First-principles data

Within MS-PBEl, anatase-type SnO2 (I41/amd) is found to have a total-energy difference E − E_Cc of -318.4 meV/atom.